Calculated properties

We ran r²SCAN+rVV10 on r²SCAN geometries on the recoil ejection of F from the surface of clean Si(100)-p(2×2) buckled-dimer surface after addition of 10.2 F atoms per nm² (F recoil perpendicular to and away from the surface, outermost site, 1 F–Si surface bond, cell area 1.18 nm², 0 K) (remark: the same calculation in r2SCAN missed its lab check on differences between elements' cohesive energies) and found that its vertical dissociation energy for removing a neutral fluorine atom at fixed geometry is 5.78 eV.